Computed values

With r2SCAN + transition-state theory, we obtain for H interstitial in amorphous In-Ga-Zn-O (In:Ga:Zn = 1:2:1) (171-atom sample no. 5) (remark: a learned potential made the glass; the activation energy is too high, to judge by measurements) a log₁₀(D₀ / cm² s⁻¹) for charge state +1, 100–400 °C of -1.7.
With HSE06 (relaxed in HSE06) + transition-state theory with r2SCAN prefactors, we obtain for H interstitial in amorphous In-Ga-Zn-O (In:Ga:Zn = 1:3:2) (168-atom sample no. 8) (remark: a learned potential made the glass; the activation energy is too high, to judge by measurements) a log₁₀(D₀ / cm² s⁻¹) for charge state +1, 100–400 °C of -1.4.
With HSE06 + transition-state theory with r2SCAN prefactors, we obtain for interstitial H in amorphous InGaZnO4 of low density (4.75 g/cm³) (168-atom sample no. 3) (remark: a learned potential made the glass; the activation energy is too high, to judge by measurements) a log₁₀(D₀ / cm² s⁻¹) for charge state +1, 100–400 °C of -1.7.